DFT results

Ni7AuSn8 (space group P-3m1) by DFT-PBEsol → formation energy from the elements -0.29 eV per atom
LiSeO2F (space group P21/m) by SevenNet-0 (machine-learned potential) (remark: doubtful: it relaxed to a cell whose proportions differ from the given one's by over 8%; without LO-TO splitting) → ω_max(Γ) 819 1/cm
Pd2AuCuSn4 (space group P-3m1), on the lattice of Co2AuCuSn4 by DFT-HSE06 → bulk modulus B0 171 GPa
YSc2Ga2N5 (space group I4/mmm) by DFT-r2SCAN → V/N 11.6 Å³ per atom
PtAgSn6 (space group R-3) by DFT-PBEsol → frequency of the lowest Γ-point optical mode (negative values denote imaginary frequencies) 32.82 1/cm
AlGa3TeSeS2 (space group P1) by HSE06+D3 → unit-cell parameter a 3.753 Å, b lattice parameter 6.478 Å, lattice parameter c 8.512 Å, D_calc 4.200 g/cm³, mean distance to the closest neighbouring atom 2.406 Å
Ba4Au2O (space group P21/m) by MACE-MPA-0 (machine-learned potential) (remark: without LO-TO splitting) → ω_max(Γ) 265 1/cm
Al4SnGeTe2 (space group I-4), under uniaxial strain of -1.2% in the [110] direction by DFT-HSE06 → electron band mass 0.21 m0
C13H9BrN2O2Te (space group P21/c) by HSE06+D3 (remark: doubtful) → direction-averaged hole mass mh (harmonic mean) 3.976 m0
Pt2Ag (space group Cmmm) by DFT-PBEsol (remark: doubtful: it relaxed to a cell whose proportions differ from the given one's by over 8%) → density of states N(E) averaged over approximately EF ± 0.4 eV 0.962 states/eV per atom, relative energy E_rel (reference: I4/mmm ordering) 20.95 meV per atom
Ag3Ga2 (space group C2/m) by DFT-HSE06 → computed band-gap energy 0.00 eV
CaSi2O5 (space group C2/c), in the CaGe2O5 lattice by AK13 → electron band mass 0.49 m0